First-principles data

HSE run on Au2I4Mg in P2/m, monoclinic finished: calculated bandgap energy = 3.37 eV
r²SCAN run on CZr3 in R-3m, rhombohedral finished: average volume per atom = 18.9 A^3/atom
r2SCAN+U run on O11Sc4V2 in P-1, triclinic finished: shear modulus G = 57 GPa, modulus of elasticity in tension = 146 GPa
HSE run on BaMn2Bi2 in I4/mmm finished: calculated bandgap energy = 0.68 eV